First-principles data

GGA-PBEsol gives ordered Ti<sub>0.5</sub>Hf<sub>0.25</sub>Zr<sub>0.25</sub>Rh<sub>3</sub> [I4/mmm] a volume of 14 Å³ per atom.
r²SCAN predicts that Nb2Ru3Co [R-3m] has a volume of 15 Å³ per atom.
PET-OMat-S (machine-learned potential) gives SnGeSi6 [C2] (C2 order) a volume of 22 Å³ per atom.
SevenNet-l3i5 (machine-learned potential) predicts that InPtU [P-62m] (+4.5% biaxial strain in the (10-10) plane) has a volume of 23 Å³ per atom.
r²SCAN predicts that ordered Hg<sub>0.4</sub>Mg<sub>0.6</sub>S<sub>0.2</sub>Se<sub>0.8</sub> [R3m] has a volume of 27 Å³ per atom.
PET-OMAD-S (machine-learned potential) predicts that Sc<sub>3</sub>ZnAsTe<sub>4</sub> [P1] has a volume of 32 Å³ per atom.
MACE-MPA-0 (machine-learned potential) gives Al<sub>4</sub>NiCo<sub>2</sub> [R-3m] a volume of 13 Å³ per atom.
r²SCAN gives Pd<sub>6</sub>MnNb [P4/mmm] a volume of 15 Å³ per atom.